PBEsol+DMFT run on Sc₃Mn₂IrSnGe₂ [#38], +1.5% uniaxial strain along [010] finished: computed band gap = 0.00 eV
DFT (r2SCAN) run on Cs₂Rb₂Au₂PAs [#6], on the lattice of Cs2Rb2Ag2PAs finished: computed band gap = 1.08 eV